First-principles data

Calculations on a neutral Cu vacancy in a sheet of CuCdAsBr (36-atom cell) with r2SCAN (remark: doubtful) yield a work function Φ of 5.26 eV.
Calculations on a (010) slab of monoclinic NiPtGeSi [P2₁/m] (3.5 Å thick film) with r²SCAN+rVV10 (remark: doubtful) yield a work function Φ of 4.74 eV.
With PBE, we obtain for the (010) surface of PtNiGe2 [P21/c] (14.8 Å film) a work function Φ of 4.65 eV.
Calculations on a (001) slab of B1 zirconium(IV) carbide (9.3 Å thick film) with PBEsol yield a work function Φ of 4.02 eV. In the lab, ZrC (Fm-3m) shows a work function of 3.8 eV.
Calculations on the (100) surface of LaNi2Ge2 [I4/mmm] (6.2 Å film) with PBEsol yield a work function Φ of 3.87 eV.
With PBE, we obtain for a (10-10) slab of trigonal Ti₂ZrN₃ [P-3m1] (5.3 Å thick film) a work function Φ of 4.06 eV.
With PBE, we obtain for a (100) slab of monoclinic TiHfGe₂Si₂ [C2] (6.6 Å thick film) a work function Φ of 4.14 eV.
With r2SCAN, we obtain for a (001) slab of orthorhombic NbTa₂Si₆ [C222] (19.7 Å thick film) a work function Φ of 4.15 eV.
Calculations on a (010) slab of orthorhombic Al₂Ba₃Si₂ [Immm] (7.7 Å thick film) with vdW-DF-cx yield a work function Φ of 1.95 eV.
With r²SCAN+rVV10, we obtain for a free-standing 2D crystal of monoclinic SnTaS₃Se [Pm] (2-layer stack) (remark: doubtful) a work function Φ of 5.43 eV.
With WC, we obtain for a (010) slab of orthorhombic titanium monosilicide [Cmmm] (6.3 Å thick film) a work function Φ of 3.61 eV.
Calculations on a (111) slab of cubic gold [Im-3m] (8.6 Å thick film) with PBE yield a work function Φ of 4.99 eV. In experiments on Au (Fm-3m), the work function is 5.33 eV (single crystal, (111) face, recommended from several methods).
Calculations on a (001) slab of rutile-type tungsten(IV) oxide (4.0 Å thick film) with PBEsol yield a work function Φ of 3.20 eV. In experiments on WO2 (P21/c), the work function is 4.95 eV.
With PBE, we obtain for the (11-20) surface of HfLiGa [P-6m2] (4.4 Å film) a work function Φ of 3.48 eV.
With PBE, we obtain for a free-standing 2D crystal of monoclinic ZrHfSe₂Te₂ [Pm] (3-layer stack) (remark: doubtful) a work function Φ of 4.76 eV.
Calculations on a (001) slab of β-cobalt metal (15.6 Å thick film) with rev-vdW-DF2 yield a work function Φ of 4.95 eV. Experimentally, Co (fcc, Fm-3m) has a work function of 5 eV.